| Crystal | System | Theory | Remark | ΔE$_{rxn}$ (electronic) [eV] | Gibbs free energy of reaction at 200 °C and 1 bar partial pressure of each gas [eV] | Gibbs free energy of reaction at 300 °C and 1 bar partial pressure of each gas [eV] | Gibbs free energy of reaction at 400 °C and 1 bar partial pressure of each gas [eV] |
|---|---|---|---|---|---|---|---|
| reaction 3 IrF6(g) + 35/4 SiH4(g) → Ir3Si5(s) + 15/4 SiF4(g) + 16 H2(g) + 3 HF(g) | - | r2SCAN+rVV10//rev-vdW-DF2 | this method missed its lab check, putting depositions too far uphill | -44.62 | -50.39 | -51.53 | -52.71 |
| reaction Ru(acac)3(g) + SiH3CH3(g) → RuSi(s) + 2 CH2CCCCH2(g) + 6 CO(g) + 19/2 H2(g) | acac: acetylacetonate | RPBE//rev-vdW-DF2 | this method missed its lab check, putting depositions too far uphill | 13.63 | 0.70 | -1.50 | -3.71 |
| Rh(s) growth from the gas-phase reactants Rh(CH$_{2}$CHCH$_{2}$)$_{3}$ + 18 H$_{2}$O with 9 CO$_{2}$ and 51/2 H$_{2}$ as gaseous by-products | - | RPBE//rev-vdW-DF2 | this method missed its lab check, putting depositions too far uphill | 6.67 | -5.65 | -7.29 | -9.00 |
| the reaction Ir(CH2CHCHCH2)Cp(g) + 18 HCOOH(g) → Ir(s) + 27 CO(g) + 29/2 H2(g) + 9 H2O(g) | - | RPBE//rev-vdW-DF2 | this method missed its lab check, putting depositions too far uphill | 22.73 | -3.04 | -7.48 | -11.94 |
| reaction [RuCl2(CO)3]2(g) + 5/3 Si3H8(g) → Ru2Si3(s) + 2 SiCl2(g) + 6 CO(g) + 20/3 H2(g) | - | rev-vdW-DF2 | this method missed its lab check, putting depositions too far uphill | 2.06 | -6.02 | -7.54 | -9.05 |
| reaction Co(acac)3(g) + 2 SiH3CH3(g) → CoSi2(s) + 2 CH3CCH(g) + 3 CH2CO(g) + C2H4(g) + 3 CO(g) + 15/2 H2(g) | acac: acetylacetonate | r2SCAN+rVV10//rev-vdW-DF2 | this method missed its lab check, putting depositions too far uphill | 15.49 | 4.31 | 2.35 | 0.38 |
| reaction [NiCl2]2(g) + 4 SiH2Cl2(g) → Ni2Si(s) + 3 SiCl4(g) + 4 H2(g) | - | optB88-vdW//rev-vdW-DF2 | this method missed its lab check, putting depositions too far uphill | -6.27 | -6.59 | -6.63 | -6.67 |
| TiF$_{4}$(g) + 3 SiH$_{3}$CH$_{3}$(g) → TiSi$_{2}$(s) + SiF$_{4}$(g) + 3 H$_{2}$(g) + 3 CH$_{4}$(g) | - | r2SCAN+rVV10//rev-vdW-DF2 | this method missed its lab check, putting depositions too far uphill | -2.40 | -3.52 | -3.76 | -4.00 |
| reaction Ru(CH2CHCH2)2(cod)(g) + 3 H2(g) → Ru(s) + 7 C2H4(g) | cod: 1,5-cyclooctadiene | optB88-vdW//rev-vdW-DF2 | this method missed its lab check, putting depositions too far uphill | 1.71 | -1.50 | -2.18 | -2.84 |
| reaction Ru(acac)3(g) → Ru(s) + 27/4 C(s) + 3 CO2(g) + 21/4 CH4(g) | acac: acetylacetonate | RPBE//rev-vdW-DF2 | this method missed its lab check, putting depositions too far uphill | -5.27 | -10.27 | -11.20 | -12.12 |
| reaction Ni(dmap)2(g) + 1/2 Si2H6(g) → NiSi(s) + 2 CH3N(CH3)CH2C(CH3)O(g) + 5/2 H2(g) | dmap: 1-dimethylamino-2-propoxide | r2SCAN+rVV10//rev-vdW-DF2 | this method missed its lab check, putting depositions too far uphill | 0.18 | -2.55 | -3.03 | -3.53 |
| MoBr$_{4}$ (g) + 2 BH$_{3}$ (g) = Mo (s) + 2 BHBr$_{2}$ (g) + 2 H$_{2}$ (g) | - | r2SCAN+rVV10//rev-vdW-DF2 | this method missed its lab check, putting depositions too far uphill | -1.89 | -2.40 | -2.49 | -2.57 |
| reaction 20 CoSi2(s) + Co(iPr-dad)2(g) → Si3N4(s) + 21 CoSi(s) + 16 SiC(s) + 16 H2(g) | iPr-dad: 1,4-diisopropyl-1,4-diazabutadiene | optB88-vdW//rev-vdW-DF2 | this method missed its lab check, putting depositions too far uphill | -12.04 | -22.54 | -24.02 | -25.49 |
| Ta(s) growth from the gas-phase reactants TaCl$_{5}$ + 5 AlI$_{3}$ with 5 AlClI$_{2}$ and 5/2 I2 as gaseous by-products | - | RPBE//rev-vdW-DF2 | this method missed its lab check, putting depositions too far uphill | 3.62 | 2.46 | 2.24 | 2.01 |
| reaction 1/2 [RhCl(PF3)2]2(g) + 3/2 [Al(CH3)2Cl]2(g) + 2 H2(g) → RhAl(s) + 2 Al(CH3)Cl2(g) + 2 PF3(g) + 4 CH4(g) | - | r2SCAN+rVV10//rev-vdW-DF2 | this method missed its lab check, putting depositions too far uphill | -2.30 | -4.96 | -5.52 | -6.07 |
| reaction 3 TiSi(s) + SiCl4(g) → 2 TiSi2(s) + TiCl4(g) | - | RPBE//rev-vdW-DF2 | this method missed its lab check, putting depositions too far uphill | -0.58 | -0.74 | -0.77 | -0.81 |
| reaction 3/2 [RhCl3]2(g) + 17/6 Si3H8(g) → Rh3Si4(s) + 9/2 SiCl2(g) + 34/3 H2(g) | - | optB88-vdW//rev-vdW-DF2 | this method missed its lab check, putting depositions too far uphill | -11.20 | -17.84 | -19.07 | -20.30 |
| MoSi$_{2}$(s) formation via MoCl$_{5}$(g) + 13/2 SiH$_{2}$Cl$_{2}$(g) → MoSi$_{2}$(s) + 9/2 SiCl$_{4}$(g) + 13/2 H$_{2}$(g) | - | RPBE//rev-vdW-DF2 | this method missed its lab check, putting depositions too far uphill | -4.03 | -5.20 | -5.39 | -5.59 |
| the reaction 3 RuSi(s) + RuH2(PF3)4(g) → 4 RuP(s) + 3 SiF4(g) + H2(g) | - | r2SCAN+rVV10//rev-vdW-DF2 | this method missed its lab check, putting depositions too far uphill | -8.93 | -11.00 | -11.39 | -11.78 |
| reaction 1/3 [CuCl]3(g) → Cu(s) + 1/2 Cl2(g) | - | rev-vdW-DF2 | this method missed its lab check, putting depositions too far uphill | 0.62 | 0.59 | 0.58 | 0.57 |
| reaction W(C$_{6}$H$_{6}$)$_{2}$(g) + 2 SiH$_{3}$N(CH$_{3}$)$_{2}$(g) → WSi$_{2}$(s) + 2 CH$_{3}$NCH$_{2}$(g) + 6 C$_{2}$H$_{2}$(g) + 4 H$_{2}$(g), per W(C$_{6}$H$_{6}$)$_{2}$ consumed | - | r2SCAN+rVV10//rev-vdW-DF2 | this method missed its lab check, putting depositions too far uphill | 14.23 | 6.76 | 5.41 | 4.04 |
| reaction 32 Mo(s) + Mo(acac)3(g) → 15 Mo2C(s) + 3 MoO2(s) + 21/2 H2(g) | acac: acetylacetonate | rev-vdW-DF2 | this method missed its lab check, putting depositions too far uphill | -12.75 | -20.01 | -20.94 | -21.92 |
| reaction RhCp(CO)2(g) + 3/2 SiH2Cl2(g) → RhSi(s) + CpH(g) + 1/2 SiCl2(g) + 2 CO(g) + 2 HCl(g) | - | r2SCAN+rVV10//rev-vdW-DF2 | this method missed its lab check, putting depositions too far uphill | 2.12 | 0.09 | -0.31 | -0.71 |
| reaction NiCp(NO)(g) + 6 SiH2Cl2(g) → NiSi2(s) + CpH(g) + 4 SiHCl3(g) + 7/2 H2(g) + NO(g) | - | rev-vdW-DF2 | this method missed its lab check, putting depositions too far uphill | -0.55 | -1.82 | -2.05 | -2.29 |